LiNaS₄W (Cmcm) was studied in r2SCAN+rVV10, where its E_coh with spin-orbit coupling equals 4.23 eV atom⁻¹.
Within r2SCAN, CuLa₂O₆Pt (P2₁/m) is found to have an E_coh with spin-orbit coupling of 5.66 eV atom⁻¹.